Calculated properties

* otherwise H-covered Si(110), band of the Si-H stretch of SiH bonded to Ge and two Si (one mode per cell) at the reacting site before the step Si2H6(g) → Si2H5* + H* (at two bonded surface atoms (bare Ge and bare Ge)), 1.3 nm² cell: PBEsol (remark: not checked against measurements) infrared intensity (per cell, field normal to the surface) 8.6 km/mol